r²SCAN predicts that Nb4KO5F (P4/mmm, #123) has a mass density of 5.83 g/cc, a decomposition energy ΔEd (compound minus competing phases) of -21 meV/atom, a cohesive energy Ec of 6.33 eV atom⁻¹ and an electronic DOS g(EF) of 0.18 per eV per atom.